Calculated properties

Crystal & Space group & System & Method & Result & lab value \\
\hline
rutile MgF₂ & - & +1.6% uniaxial strain along [110] & DFT-HSE06 & calculated VBM–CBM gap 9.09 eV & unstrained MgF2 (P42/mnm): band gap 12.0 eV \\
tetragonal Cr₂Mn₂C & P4/mmm & - & WC & calculated VBM–CBM gap 0.00 eV & - \\
cubic TmNiSb & F-43m & - & DFT-PBEsol & average DOS within approximately ±0.2 eV of the Fermi level 3.175 states/eV per atom; avg. Fermi velocity vF 0.616 10⁵ m/s; electron spin polarization in an energy window around EF -89.19 %; highest spin magnetic moment among all atomic sites 1.494 Bohr magnetons & - \\
trigonal GaAlAs₂ & P3m1 & +3.6% biaxial strain in the (0001) plane, other dimensions held & DFT-PBEsol & calculated minimum direct energy gap 0.520 eV & - \\